Computed values

compound & symmetry & theory & calculated E_g [eV] \\
\hline
Tl4(CO3)F2 & Cm, #8 & hybrid DFT (HSE06) & 3.05 \\